tetragonal LiAgGeN$_{2}$ (space group P-4m2, no. 115) / PBEsol (remark: without LO-TO splitting) / highest optical phonon frequency at Γ 721 1/cm
hexagonal Nb$_{4}$Au$_{3}$ (space group P6/mmm, no. 191) / HSE06 / ΔH$_{f}$ 0.06 eV/atom
AuCuIn2Se2Te2 (space group C2) / r2SCAN / ρ$_{calc}$ 6.496 g/cm³ / mean NN distance 2.554 Å / a-axis length 8.652 Å / unit-cell edge length b 12.26 Å / c 6.120 Å / ∠(a, c) of the conventional cell 134.7 deg
PbSnO3 (space group I4/mcm), -1.5% biaxial strain in the (001) plane / PET-MAD-S 1.6 (machine-learned potential) / strain energy 4.929 meV/atom / direction-averaged in-plane stress σ$_{ip}$ (positive for tension) -3.950 GPa
orthorhombic Ag$_{4}$InGa (space group Cmcm, no. 63), under biaxial strain of -1.5% in the (100) plane / r2SCAN+SOC / density of states within about 0.4 eV of the Fermi energy 0.217 states/eV per atom
orthorhombic Ti$_{5}$Ru$_{6}$ (space group Immm, no. 71), under biaxial strain of -1% in the (100) plane / WC / density of states within about 0.4 eV of the Fermi energy 0.705 states/eV per atom
PbFCl-type GdOCl, [001] axis strained uniaxially by -1.5% / SevenNet-0 (machine-learned potential) / volume 17.8 Å³/atom
Mg4Pt3Al (space group P4/mmm), on the lattice of Mg4Pt3In / HSE06 / density of states within about 0.2 eV of the Fermi energy 0.273 states/eV per atom
tetragonal ZrTaRu$_{2}$ (space group P4/mmm, no. 123), [100] axis strained uniaxially by +1.2% / PET-OMat-S (machine-learned potential) / strain energy 0.836 meV/atom / uniaxial stress (tension positive) 1.160 GPa
monoclinic C$_{4}$H$_{4}$O$_{2}$ (space group P2$_{1}$, no. 4), +3% (001) biaxial strain, out-of-plane dimension fixed / GW (G0W0@PBEsol) / computed bandgap energy 6.99 eV
tetragonal Ca$_{2}$Ni$_{2}$O$_{5}$ (space group P4/mmm, no. 123) / HSE06 (remark: doubtful) / computed bandgap energy 0.92 eV
tetragonal Y$_{5}$AgSe$_{8}$ (space group I-4, no. 82) / HSE06 / lowest photon energy hν with α ≥ 10 μm⁻¹ 2.981 eV / reflectance (589 nm) 26.73 % / index of refraction at 589 nm 3.141 / Im(ñ) at 589 nm 0.000 / index of refraction at 193 nm 1.954 / Im(ñ) at 193 nm 2.000
rhombohedral Fe$_{4}$CoIn$_{2}$ (space group R-3m, no. 166) / PBEsol+DMFT / computed bandgap energy 0.00 eV
PtPdRb2O4 (space group #38), +2.4% biaxial strain in the (100) plane / SevenNet-0 (machine-learned potential) / volume 23.5 Å³/atom
rhombohedral In$_{2}$Al$_{5}$P$_{6}$As (space group R3m, no. 160) / PET-OMAD-S (machine-learned potential) / elastic stiffness constant C$_{44}$ 31.65 GPa / Poisson's ratio ν$_{H}$ in the Hill approximation 0.291 / calculated Vickers hardness (empirical relation) 5.491 GPa / longitudinal wave speed c$_{L}$ in a polycrystal 6.071 km s⁻¹ / aggregate shear-wave velocity V$_{S}$ 3.295 km s⁻¹ / Debye temperature derived from elastic moduli 389.8 K
trigonal B$_{4}$NAsSb$_{2}$ (space group P3m1, no. 156) / PET-OMat-S (machine-learned potential) / softest optical mode frequency at q = 0 (negative if unstable) -312.3 1/cm